DFT results

Within r2SCAN, iodine replacing sulfur in a sheet of WSTe (1 out of 12) (remark: doubtful) is found to have a work function of 3.88 eV.

Within PBEsol, the (010) surface of Cs2PdAuO4 (Amm2) (7.8 Å film) is found to have a work function of 3.75 eV.